Within r2SCAN, ZrRuPtIn (I-4m2) is found to have an absorption cross section per unit volume of a small sphere in water from 400 to 700 nm of 11 μm²/μm³ and an absorption cross section per unit volume of a small sphere in water from 700 to 1350 nm of 4.3 μm²/μm³.

Within r2SCAN+U, distorted trirutile Ta2CrO6 is found to have an average net Bader charge per Cr atom of 1.62 e, an average net Bader charge per Ta atom of 3.03 e and an average net Bader charge per O atom of -1.28 e.

HfTiMn (Imma) was studied in r2SCAN, where its interband ε2 averaged over 800–2500 nm equals 43.

Within r2SCAN, Mg5PdCu4 (P4/mmm) is found to have a spectral reflectance R(λ) at 450 nm of 73 %, a spectral reflectance R(λ) at 550 nm of 79 %, a spectral reflectance R(λ) at 633 nm of 76 % and a spectral reflectance R(λ) at 650 nm of 75 %.

MoH2Br8 (C2/m) was studied in r2SCAN+rVV10, where its electron DOS effective mass equals 2.4 m₀, its effective density of states for electrons at room temperature equals 9.3e+19 cm^-3, its CB1–CB2 separation equals 0.19 eV, its hole effective mass mh* equals 2.6 m₀, its density-of-states mass md* for holes equals 4.8 m₀ and its valence-band effective DOS at room temperature equals 2.7e+20 cm^-3.

KNaB2H8 (R-3m) was studied in HSE06, where its computed Eg^dir equals 7.90 eV and its computed band gap with SOC equals 7.68 eV.

Within r2SCAN shifted to the HSE06 gap, TcAc2O6 (P21/c) is found to have a refractive index at 589 nm for light polarized at 45° to a of 1.43, a n (E ∥ b, λ = 589 nm) of 1.74 and a principal refractive index at 589 nm (axis inclined 13° to c) of 2.00.

Within r2SCAN, ZrMnGe2 (P4/nmm) is found to have a Zr-4d N(EF) per eV per Zr atom of 0.41, a Mn-3d N(EF) per eV per Mn atom of 0.55, a Ge-4s N(EF) per eV per Ge atom of 0.020 and a Ge-4p N(EF) per eV per Ge atom of 0.17.

Within r2SCAN+rVV10, C19H12BrN (P-1) is found to have a number of electrons in occupied 4p states per Br atom of 5.0 and a mean energy of the filled bromine 4p states measured from the valence band edge of -2.80 eV.

Within r2SCAN+SOC, LiAsTeO6 (P-31c) is found to have a SOC-induced valence-band spin splitting of 0.00 meV, a coefficient α of the SOC-induced valence-band spin splitting of 0.00 eV Å, a spin-orbit-induced spin splitting in the conduction band of 0.00 meV and a SOC-induced spin-splitting parameter α (conduction band) of 0.00 eV Å.

Y4Bi2AsSe (P2/m) was studied in r2SCAN+rVV10, where its number of electrons in occupied 4d states per Y atom equals 2.0, its number of electrons in occupied 6s states per Bi atom equals 1.6, its centroid of the occupied Bi 6s PDOS (EF = 0) equals -11.21 eV, its number of electrons in occupied 6p states per Bi atom equals 3.8, its centroid of the occupied Bi 6p PDOS (EF = 0) equals -2.64 eV and its number of electrons in occupied 4s states per As atom equals 1.5.

MoScB4 (Immm) was studied in r2SCAN, where its shear modulus μ equals 227 GPa, its Young's modulus equals 526 GPa, its lateral contraction ratio ν equals 0.16, its mass per unit volume equals 5.59 g/cm³, its modulus of hydrostatic compression equals 254 GPa and its elastic anisotropy (universal index) equals 0.21.